WCrO6 in Amm2 by SCAN (remark: doubtful: it includes the strain energy of another functional's geometry) -> enthalpy of formation -1.87 eV atom⁻¹
SnBi in P6_3/mmc by PET-OMat-S (machine-learned potential) -> enthalpy of formation 0.09 eV atom⁻¹